Computed values

Compound & Symmetry & Theory & Remark & Pugh's ductility index (B/G) & Longitudinal sound velocity vL [km s⁻¹] & Transverse elastic wave velocity vt [km s⁻¹] & Average sound speed v_avg [km s⁻¹] & Debye characteristic temperature [K] & Minimum lattice thermal conductivity κ_min [W/m-K] \\
\hline
cesium beryllium hydride (CsBe₂H₅) & P4₁32, No. 213 & r²SCAN & - & 1.33 & 4.33 & 2.65 & 2.93 & 376 & 0.99 \\
RbAlF4 & Pmmn & r²SCAN & - & 1.44 & 5.03 & 3.02 & 3.34 & 416 & 1.1 \\
Cr-Rh-Ir compound CrRh₆Ir & P4/mmm, No. 123 & r²SCAN & metallic, and in good metals electrons carry most of the heat & 1.64 & 6.10 & 3.54 & 3.93 & 488 & 1.3 \\
Ca₆Ge₂O & Fm3̄m, No. 225 & r²SCAN & - & 1.09 & 5.79 & 3.72 & 4.08 & 420 & 0.88 \\
La-Pt-In compound La₂PtIn₃ & P6₃/mmc, No. 194 & r²SCAN & metallic, and in good metals electrons carry most of the heat & 1.99 & 3.77 & 2.07 & 2.30 & 236 & 0.52 \\
Hf-Ti-Zn compound HfTiZn₄ & Pmmm, No. 47 & r²SCAN & metallic, and in good metals electrons carry most of the heat & 1.54 & 5.02 & 2.96 & 3.28 & 389 & 0.97 \\
BaErMn2O5 & P4/nmm & r2SCAN+U & - & 1.80 & 5.73 & 3.24 & 3.60 & 457 & 1.2 \\
iron oxide (Fe₁₄O₁₅) & P1̄, No. 2 & r2SCAN+U & - & 2.52 & 6.79 & 3.46 & 3.88 & 530 & 1.6 \\
YCuSbO & P4/nmm, No. 129 & r²SCAN & metallic, and in good metals electrons carry most of the heat & 2.30 & 4.47 & 2.34 & 2.62 & 294 & 0.72 \\
La-Nb-Sn compound LaNb₆Sn₆ & P6/mmm, No. 191 & r²SCAN & metallic, and in good metals electrons carry most of the heat & 1.55 & 5.31 & 3.13 & 3.47 & 370 & 0.83 \\
Co-Zn-Ga compound Co₃ZnGa₂ & P4/mmm, No. 123 & r²SCAN & metallic, and in good metals electrons carry most of the heat & 1.66 & 5.53 & 3.20 & 3.55 & 465 & 1.3 \\
Mg₂(PO₄)Cl & Pna2₁, No. 33 & r²SCAN & - & 2.12 & 6.84 & 3.68 & 4.11 & 520 & 1.4 \\
Mn-Ag-Zn compound MnAgZn₄ & P4/mmm, No. 123 & r²SCAN & metallic, and in good metals electrons carry most of the heat & 2.63 & 4.34 & 2.18 & 2.44 & 297 & 0.81 \\
huntite-type gadolinium aluminium borate & - & r²SCAN & - & 2.27 & 8.63 & 4.55 & 5.08 & 726 & 2.3 \\
vanadium rhodium boride (VRhB₃) & Cmcm, No. 63 & r²SCAN & metallic, and in good metals electrons carry most of the heat & 1.74 & 8.61 & 4.91 & 5.45 & 793 & 2.4 \\
MgIr4 & I4/m & r²SCAN & metallic, and in good metals electrons carry most of the heat & 1.72 & 5.09 & 2.91 & 3.24 & 396 & 1.0 \\
copper palladium fluoride (Cu₂PdF₆) & C2/c, No. 15 & r²SCAN & - & 2.05 & 3.02 & 1.64 & 1.83 & 230 & 0.62 \\
barium strontium aluminum oxide (BaSrAl₄O₈) & Imm2, No. 44 & r²SCAN & - & 1.72 & 6.40 & 3.66 & 4.07 & 505 & 1.3 \\
NdBC & P212121 & r²SCAN & metallic, and in good metals electrons carry most of the heat & 1.81 & 5.61 & 3.16 & 3.52 & 428 & 1.1 \\
NbFeCoIr & Pmmm & r²SCAN & metallic, and in good metals electrons carry most of the heat & 2.22 & 5.35 & 2.84 & 3.17 & 397 & 1.1 \\
Mg-In compound Mg₂In₃ & R3̄m, No. 166 & r²SCAN & metallic, and in good metals electrons carry most of the heat & 2.86 & 3.49 & 1.71 & 1.92 & 198 & 0.46 \\
Sr-Cu-Zn compound SrCu₂Zn₅ & Immm, No. 71 & r²SCAN & metallic, and in good metals electrons carry most of the heat & 2.58 & 3.88 & 1.96 & 2.20 & 253 & 0.65 \\
Ca-La-In compound CaLa₅In₆ & Cmmm, No. 65 & r²SCAN & metallic, and in good metals electrons carry most of the heat & 2.12 & 3.52 & 1.89 & 2.11 & 201 & 0.42 \\
Y-Co-Ir-Al compound Y₂CoIrAl & Imm2, No. 44 & r²SCAN & metallic, and in good metals electrons carry most of the heat & 2.64 & 4.55 & 2.29 & 2.56 & 283 & 0.70 \\